Computed values

Task: estimate the B3LYP-D4/C-PCM result for the intermediate in the aqueous cleavage of the Y-O bond of Y(OH)2(H2O)-OSi(OH)3 (a cluster model of a silicate of Y) by HF (3 further explicit waters, etchant at 1 mol/L, a path on which the metal first binds the new group; at this point: with the bond whole and a new group other than water on the metal).
Answer: Y(central)–O(leaving) bond length 2.182 Å, interatomic distance between Y and F in the new bond 2.119 Å and angle between the newly bound group and the leaving group at the reaction center 103 degrees